Computed values

orthorhombic B$_{3}$Sb$_{2}$P (Cmc2$_{1}$) by DFT-LDA (remark: doubtful: it includes the strain energy of another functional's geometry) → enthalpy of mixing ΔH$_{mix}$ from the P63mc end members BP and BSb 34.19 meV/atom